Within PET-OMat-S (machine-learned potential), orthorhombic MgAg2SnTe3Se (space group No. 40) is found to have a transverse sound velocity v_t of the polycrystalline aggregate of 1.528 km s⁻¹ and a Debye temperature (elastic) of 159.8 K. tetragonal ordered Pt2AgIn0.5Ga0.5 (space group No. 123) (biaxially strained by -2% in the (001) plane) was studied in r2SCAN, where its lattice parameter along the a axis equals 2.886 angstrom, its c lattice constant equals 30.63 angstrom, its density ρ equals 15.38 g/cm³, its mean nearest-neighbour distance equals 2.750 angstrom, its smallest first-neighbour distance of silver equals 2.882 angstrom and its longest Ag–neighbour distance in the first coordination sphere equals 2.910 angstrom. Mn3Si (space group P63/mmc) (on the lattice of Mn3Ge) was studied in SCAN+rVV10, where its net magnetization equals 1.35 μB per atom. tetragonal Mg2ZnSe2Te (space group No. 119) ([100]–[001] shear strain: +3.38%) was studied in RS-DDH (remark: doubtful: differences from other cells or methods may come from unequal k-meshes, smearings or other settings), where its calculated min. direct gap equals 2.784 eV.